Simulation summary

Calculations on AgNO2 (Imm2) with r2SCAN yield a density ρ of 4.76 g/cc, a decomposition energy (negative if stable) of 102 meV per atom and a cohesive energy per atom of 3.49 eV/atom. Measurements on it find a density of 4453 kg/m³ (298 K).

With r2SCAN, we obtain for calcium zirconium borate (R-3) a density ρ of 3.64 g/cc, a decomposition energy (negative if stable) of 9 meV per atom and a cohesive energy per atom of 6.89 eV/atom.

With r2SCAN, we obtain for Cs2HF (P4/mmm) a density ρ of 4.68 g/cc, a decomposition energy (negative if stable) of 53 meV per atom and a cohesive energy per atom of 2.65 eV/atom.

With r2SCAN+rVV10, we obtain for Li3LuI6 (C2/m) a density ρ of 4.93 g/cc, a decomposition energy (negative if stable) of 16 meV per atom and a cohesive energy per atom of 3.24 eV/atom.